Within r2SCAN+rVV10, the reaction Hf-O + CH3OH → Hf-OCH3 + H-O of one molecule with one Hf-O bond in amorphous HfSiO4 (at one 2 Å bond picked for a low transition state, with the attacked Hf bonded to 6 O, and the leaving O to 1 Si and 1 Hf at an angle of 164° to the bond) (remark: a learned potential made the glass; other bonds change too) is found to have a zero-point contribution to the precursor-state energy (referenced to the gas-phase molecule and pristine glass) of 0.14 eV, a ΔZPE‡ relative to the separated gas molecule and glass host of 0.01 eV and a zero-point energy correction to the reaction energy (relative to the free gas and the empty glass) of 0.09 eV.
The reaction As-As + HCl → As-Cl + H-As of one molecule with one As-As bond in As$_{2}$Se$_{3}$ with an amorphous structure (at one 2.5 Å bond picked as typical, with the attacked As bonded to 2 Se and 1 As, and the leaving As to 2 Se and 1 As at angles of 89° and 101° to the bond) was studied in r2SCAN+rVV10 (remark: a learned potential made the glass), where its zero-point contribution to the precursor-state energy (referenced to the gas-phase molecule and pristine glass) equals 0.03 eV and its zero-point energy correction to the reaction energy (relative to the free gas and the empty glass) equals 0.05 eV.
The reaction Si-C + H2S → Si-SH + H-C of one molecule with one Si-C bond in Si$_{32}$C$_{16}$O$_{48}$H$_{32}$ model of organosilicate glass (SiCOH) in which one bridge in four is CH$_{2}$ (at one 1.86 Å bond picked as typical, with the attacked Si bonded to 2 O and 2 C, and the leaving C to 2 H and 2 Si at angles of 107°, 110° and 115° to the bond) was studied in r2SCAN+rVV10 (remark: the glass is a bond-switching model), where its zero-point contribution to the precursor-state energy (referenced to the gas-phase molecule and pristine glass) equals 0.06 eV, its ΔZPE‡ relative to the separated gas molecule and glass host equals 0.03 eV and its zero-point energy correction to the reaction energy (relative to the free gas and the empty glass) equals 0.18 eV.
The reaction Si-H + HCl → Si-Cl + H2 of one molecule with one Si-H bond in hydrogenated amorphous silicon carbonitride (SiCN:H) with 21% H (modelled as Si46N32C26H28) (at one 1.5 Å bond picked as typical, with the attacked Si bonded to H at 1.50, C at 1.82, C at 1.84 and C at 1.88 Å, and the leaving H to 1 Si) was studied in r2SCAN+rVV10 (remark: the glass is a bond-switching model; other bonds change too; this glass's gap and easiest reactions may be those of defects), where its zero-point contribution to the precursor-state energy (referenced to the gas-phase molecule and pristine glass) equals 0.08 eV and its ΔZPE‡ relative to the separated gas molecule and glass host equals 0.01 eV.